[r2SCAN] tantalum tungsten oxide (Ta2WO8) [Cm] (remark: without LO-TO splitting): ω_max(Γ) = 998 1/cm
[r2SCAN] L12 TiCo3 [Pm-3m], -2.4% biaxial strain in the (111) plane (remark: doubtful; without LO-TO splitting): ω_max(Γ) = 327 1/cm